RPBE//rev-vdW-DF2 gives CH₂NH₂(ads) → CHNH₂(ads) + H(ads) on Al-terminated RuAl(100) (remark: not checked against measurements) an energy of reaction with all species adsorbed separately of 1.29 eV.

HSE06 hybrid DFT predicts that a single oxygen vacancy co-decorated with H and F near the amorphous SiO₂/amorphous InGaZnO₄ heterointerface (5.6 Å into the a-SiO₂ from interface 1) (remark: one site in one model; not checked against measurements) has a binding energy (positive if bound) relative to a free H atom and a free F atom (charge +2 before and after) of 7.92 eV, a binding energy (positive if bound) relative to a free H atom and a free F atom (charge 0 before and after) of 7.49 eV, a binding energy (positive if bound) relative to a free H atom and a free F atom (Fermi level at the VBM of amorphous InGaZnO4) of 7.92 eV, a binding energy (positive if bound) relative to a free H atom and a free F atom (Fermi level at mid-gap of amorphous InGaZnO4) of 7.92 eV and a binding energy (positive if bound) relative to a free H atom and a free F atom (Fermi level at the CBM of amorphous InGaZnO4) of 7.92 eV.

HSE06 (partly with r²SCAN force constants) + T-matrix and Boltzmann transport gives O substituting for N in aluminium nitride (charge state +1, free-carrier scattering neglected, defect concentration 1 × 10²⁰ cm⁻³, directionally averaged) (remark: the same calculation in r2SCAN missed its lab check on dopants that give free carriers; the defect's scattering is probably a little low) a relative reduction in κ_ph (300 K) of 14 % and an added lattice thermal resistivity Δ(1/κ_L) at 300 K of 0.46 m K/kW.

transition-state theory on HSE06-D3(BJ)//r²SCAN+rVV10 gives the etch step (*Si)SiF3 + HF(g) + H2O(g) → *SiH + H2O(g) + SiF4(g) (HF breaking the last Si-Si back bond, with H2O as the proton's relay) on H-Si(111) surface with each top Si atom singly terminated (simulation cell of 1.15 nm²) (remark: r2SCAN+rVV10 missed its lab check on barriers; a lower path may exist) a log₁₀ of the surface reaction rate constant k (s⁻¹) from the adsorbed state at 25 °C of -16.6, a log₁₀ of the surface reaction rate constant k (s⁻¹) from the adsorbed state at 250 °C of -5.0 and a log₁₀ of the surface reaction rate constant k (s⁻¹) from the adsorbed state at 600 °C of 1.1.

harmonic transition-state theory on RPBE//rev-vdW-DF2 gives SiH₃SiH₂(a) → SiH₃(a) + SiH₂(a) on the molybdenum (321) surface (remark: an adsorbate has partly split; the barrier may be far too high, as the path may not begin at the reactant's lowest pose) a log10(k_f/s⁻¹) at 200 °C of 4.9, a log10(k_f/s⁻¹) at 300 °C of 6.3 and a log10(k_f/s⁻¹) at 400 °C of 7.2.

transition-state theory on HSE06-D3(BJ)//r²SCAN+rVV10 predicts that the reaction O-H* + HfCl4 → O-HfCl3* + HCl at a full inhibitor layer of bis(dimethylamino)dimethylsilane (bound by SiMe2(NMe2)2 + H* → SiC4H12N* + C2H7N; 1.4 per nm²), less one molecule per cell, on Cu₂O(100) with a bridging OH density of 5.6 nm⁻², as a model of the native oxide on Cu (1.43 nm² supercell, gas pressure 10 Pa) (remark: not checked against measurements; from a constrained structure, not a true saddle; the true top may be higher; with estimated vibrations) has a base-10 logarithm of the reactive sticking coefficient, 250 °C of 0.0.

r2SCAN meta-GGA predicts that the Al-H pair (Al on Cu's site and interstitial H) in Cu (Fm-3m) (108-site supercell) has a pair separation r(Al–H) for the most stable structure identified of 4.00 Å.

HSE06 ΔSCF on r²SCAN geometries predicts that Zn substituting for Si in 4H-carborundum (4H polytype, charge -2, on the Si site with 4 C at 1.89 to 1.90 Å, atom: Si with 4 C at 1.82 to 1.91 Å, 3.1 Å from the defect) (remark: such values missed their lab check; the frozen core may make Si's shifts 10 to 20% too large) has a Si 2p binding energy shift with respect to the corresponding site in the pristine bulk of -0.99 eV and a Si 2p BE shift referenced to the mean over Si sites in the pristine host of -0.98 eV.

HSE06 on r²SCAN geometries gives an O atom (neighbours Ga at 1.85 Å (which has 3 O), Ga at 1.91 Å (4 O), In at 2.40 Å (5 O); 2.74 Å from the defect) at an O vacancy holding one H (charge 0; as H on metal; the missing O was bonded to 2 Ga and 1 Zn; nearest metals Ga at 1.7 Å, Ga at 1.8 Å, Zn at 3.1 Å, Zn at 3.4 Å and In at 3.8 Å) in InGaZnO₄ (amorphous, low density, 5.24 g/cm³) (remark: not checked against measurements; a learned potential made the glass; this form is never the stable one in HSE06) an isotropic component of the ¹⁷O hyperfine tensor of -47.6 MHz, an oxygen-17 principal hyperfine parameter A of smallest magnitude of -34.1 MHz, a principal ¹⁷O hyperfine coupling constant of intermediate magnitude of -34.4 MHz and a largest-magnitude ¹⁷O A-tensor principal component of -74.4 MHz.

transition-state theory on optB88-vdW//r²SCAN+rVV10 gives tricarbonyl(trimethylenemethane)ruthenium adsorbed on a full inhibitor layer of butylamine (bound by BuNH2 → C4H11N*; 1.7 per nm²) on amorphous Si₃N₄, surface groups: 4.3 NH₂/nm² + 4.3 NH/nm² (1.16 nm² supercell, gas pressure 10 Pa) (remark: not checked against measurements; one patch of a glass that a learned potential made; the reference layer relaxed to a lower form; the slab has a lower form; with estimated vibrations) a lg θ_eq for molecular adsorption at 250 °C, with no reactions considered of -5.0.

ωB97M-V//r²SCAN+rVV10 with a CCSD(T) cluster correction gives the ligand transfer F* + AlCl(CH3)2 → CH3* + AlFCl(CH3), which hands CH3 to a top Si atom (originally bonded to 3 O and 1 F) on α-cristobalite SiO2(101) with 4.9 F per nm² (1.63 nm² cell) (remark: r2SCAN+rVV10 missed its lab check on barriers; a higher saddle may lie on the way) an intrinsic activation energy (relative to the adsorbed reactant) of 0.98 eV, a TS energy relative to separated reactants of 0.42 eV, a reverse barrier from an intermediate of 1.71 eV and an overall barrier including desorption (largest rise from any state to a later one) of 0.98 eV.

r²SCAN+rVV10 predicts that the reaction Ru(tmm)(CO)3 → Ru(tmm)(CO)2* + CO (Ru(tmm)(CO)3 = tricarbonyl(trimethylenemethane)ruthenium) at a full inhibitor layer of aniline (bound by aniline + OH* → C6H6N* + H2O; 3.8 per nm²) on disordered RuO₂ on Ru(0001) with an OH density of 3.8 nm⁻² (ruthenium native-oxide model) (A = 1.57 nm² per cell) (remark: not checked against measurements; from a constrained structure, not a true saddle; one patch of a glass that a learned potential made) has a TS energy relative to separated reactants of 3.12 eV, an E_a from the adsorbed state of 3.65 eV and a change in transition-state energy on inhibition, inhibited minus uninhibited, most favourable site on each surface of 2.80 eV.

RPBE//rev-vdW-DF2 predicts that a layer of adsorbed C5H5 on the Co/Si-terminated CoSi₂(110) slab (in-plane cell area 1.21 nm²) (remark: not checked against measurements) has a mean energy of formation per adsorbate from CH₄(g) and H₂(g) at 0.8 per nm² of 6.56 eV, a mean energy of formation per adsorbate from CH₄(g) and H₂(g) at 1.6 per nm² of 6.78 eV, a mean energy of formation per adsorbate from CH₄(g) and H₂(g) at 2.5 per nm² of 6.86 eV, a mean energy of formation per adsorbate from CH₄(g) and H₂(g) at 3.3 per nm² of 7.06 eV and a mean energy of formation per adsorbate from CH₄(g) and H₂(g) at 4.1 per nm² of 7.35 eV.

rev-vdW-DF2 gives a layer of adsorbed OH on aluminum-terminated Al₃Ta (110) (in-plane cell area 1.4 nm²) (remark: not checked against measurements; the surface itself rearranges; at best metastable in rev-vdW-DF2) a mean energy of formation per adsorbate from H₂O(g) and H₂(g) at 20.1 per nm² of -1.14 eV.

PBEsol with spin–orbit coupling + a Boltzmann-Landauer line model predicts that a polycrystalline bcc W interconnect line with a 1 nm nonconducting liner (2:1 depth:width trench, 295 K, diffuse surface scattering, grain length = wire width) (remark: not checked against measurements; some of the line model's inputs missed their lab checks) has an interconnect line resistance per unit length, trench width 8 nm of 4840 Ω/μm, an interconnect line resistance per unit length, trench width 10 nm of 2250 Ω/μm, an interconnect line resistance per unit length, trench width 15 nm of 612 Ω/μm, an interconnect line resistance per unit length, trench width 20 nm of 258 Ω/μm, an interconnect line resistance per unit length, trench width 50 nm of 20.9 Ω/μm and an interconnect line resistance per unit length, trench width 12 nm of 1230 Ω/μm.

HSE06 on r²SCAN geometries predicts that the nearest metal to an H on metal at an O vacancy holding one H (charge +1) in amorphous In-Ga-Zn oxide (In:Ga:Zn = 1:4:1) (remark: such values missed their lab check; a learned potential made the glass) has a ⁷¹Ga QCC magnitude (C_Q), avg. of 5 sites where the metal is Ga of 23.3 MHz, a lowest absolute value of e²qQ/h (C_Q) for ⁷¹Ga among 5 such sites occupied by gallium of 20.3 MHz, a ⁷¹Ga nuclear quadrupole coupling constant C_Q (largest absolute value, 5 sites with Ga in that position) of 27.3 MHz and a std. dev. (1σ) of abs(C_Q) for ⁷¹Ga over 5 sites where the atom is Ga of 3.2 MHz.

r2SCAN meta-GGA gives a Zn atom (neighbours O at 2.02, 2.04, 2.04 and 2.13 Å; H at 1.67 Å; nearest metal Zn at 2.82 Å; 1.66 Å from the defect) at interstitial H (charge -1; as H on metal; nearest metals Zn at 1.7 Å, In at 1.9 Å, Zn at 2.3 Å, Zn at 2.9 Å and Ga at 3.1 Å) in amorphous In-Ga-Zn-O (In:Ga:Zn = 1:1:2) (remark: not checked against measurements; a learned potential made the glass; usually not the lowest form at this charge; includes a lasting rearrangement of the glass; without the cell's charged background, about 0.2 eV higher per unit of positive charge; with the core hole its sign may differ) a Zn 1s binding energy shift without final-state effects, relative to the Zn average in the defect-free film of 0.30 eV and a defect-induced initial-state shift in the Zn 1s binding energy of the same atom of 0.08 eV.

rev-vdW-DF2 gives AlMe3 adsorbed on bare tetragonal W2N(001), of the β-Mo2N type (associative (non-dissociative) adsorption at 0.68 nm⁻²) (remark: the same calculation in r2SCAN+rVV10 missed its lab check; counts from the monomer, though the vapour can be largely dimers; the surface is metastable, as it has a lower form) an E_ad (negative values indicate attraction to the surface) of -2.66 eV.

CCSD(T)//ωB97X-D3(BJ) predicts that the gas-phase dissociation YCl2(OEt) → YCl(OEt) + Cl (remark: not checked against measurements) has a bond dissociation energy (BDE) at 0 K of 5.29 eV.

rev-vdW-DF2 predicts that Cl at a subsurface interstitial site of Si-terminated tetragonal MoSi₂(112) (1.2 × 10¹⁴ Cl atoms/cm², most stable position in the 2.15–4.3 Å depth range) (remark: metastable, as a structure with a displaced host atom lies over 1 eV lower) has a maximum relaxation distance of any host atom of 0.72 Å and an E_strain(host) of 4.70 eV.

ωB97X-D3(BJ) gives the reactant complex of the gas-phase reaction RuCp2 + C6H5OH → Ru(OC6H5)Cp + CpH (singlet; second reactant: a molecular model of a phenolic hydroxyl; surface modeled: an oxidised carbon mask, or a resist) a hydrogen–carbon distance for the bond that the reaction forms of 2.54 Å and a H-C Mayer bond order (bond formed by the reaction) of 0.00.

binary-encounter-Bethe (BEB) theory on Hartree-Fock orbitals with an ωB97M-V threshold gives gaseous SnHBr2 (name: dibromohydridotin) (remark: not checked against measurements) a total ionization cross section at an incident electron energy of 70 eV of 12.1 Å², a total ionization cross section at an incident electron energy of 100 eV of 11.2 Å², a total ionization cross section at an incident electron energy of 200 eV of 8.19 Å², a total ionization cross section at an incident electron energy of 500 eV of 4.52 Å² and a total ionization cross section at an incident electron energy of 1000 eV of 2.67 Å².

HSE06 + Boltzmann transport with a constant mean free path predicts that WNi4 (I4/m) (r2SCAN structure) (remark: the same calculation in r2SCAN missed its lab check) has a weak-field ordinary Hall coefficient at 295 K with the magnetic field along the a axis of 0.726 ×10⁻¹⁰ m³/C, an initial slope dρ_H/dB of the ordinary Hall resistivity at 295 K for B ∥ c (negative if electron-like) of 0.479 ×10⁻¹⁰ m³/C and an orientation-averaged normal Hall coefficient at 295 K (low field, negative for n-type conduction) of 0.644 ×10⁻¹⁰ m³/C.

HSE06-D3(BJ)//r²SCAN+rVV10 gives the reaction O-[C4H12NSi]* + MoO2Cl2 → O-MoOCl2(O[C4H12NSi])* at a full inhibitor layer of bis(dimethylamino)dimethylsilane (bound by SiMe2(NMe2)2 + H* → SiC4H12N* + C2H7N; 3.1 per nm²) on amorphous Ta₂O₅ surface bearing 4.7 OH groups per nm² (A = 1.27 nm² per cell) (remark: not checked against measurements; one patch of a glass that a learned potential made; the slab has a lower form) a TS energy relative to separated reactants of 1.41 eV, an E_a from the adsorbed state of 2.33 eV and a reaction energy to the adsorbed products, relative to the separated reactants of -0.15 eV.